Simulation summary

Calculations on the O2 + bare WC(0001) (W-terminated) system (undissociated, 1.14 molecules/nm²) with r²SCAN+rVV10 (remark: at best metastable, as a reacted form is lower in r2SCAN+rVV10) yield a shortest bond from adsorbate O to surface W of 1.88 Å and a largest change in O-O bond length on adsorption of 0.055 Å.
Calculations on an isolated W adatom on Ta(110) whose top layer contains Ga at a fraction of 1/4 with PBEsol (remark: the same calculation in r2SCAN+rVV10 missed its lab check on metal adatoms; the added element's arrangement is assumed) yield an adsorption energy from the free atom (negative if bound) of -7.237 eV.